[HSE06 hybrid DFT] Cs2PbF6 (P-3m1): atomic volume = 20.8 Å3/atom
[DD-r²SCANH with spin-orbit coupling] Cu1 K1 P2 S6 (P1): theoretical band gap = 3.18 eV